Ge(110), each top Ge atom capped by one H, after adsorption of 1.5 HCl nm⁻², 1.36 nm² surface cell by rev-vdW-DF2//r²SCAN+rVV10 (remark: a rebuilt layer, which a real surface needn't reach; r2SCAN+rVV10 missed its lab check on level shifts) => E_vac(modified) − E_vac(unmodified), each relative to the potential deep in the slab 0.42 eV